* alpha-Al2O3 (space group R-3c), fluorine substituting for oxygen, charge 0, spin 1/2, about C2 symmetry, nucleus: O with 4 Al at 1.82 to 2.03 Å, 1.99 Å from the atom with the most spin, mean of 2 alike: DD-PBE0 on HSE06 geometries (remark: this charge is never the stable one) a_iso(¹⁷O) -157 MHz, b(¹⁷O) in A∥ = a + 2b -10.3 MHz, electric quadrupole interaction constant eQV_zz/h of O-17 2.09 MHz, Voronoi atomic spin population ρ 0.091 electrons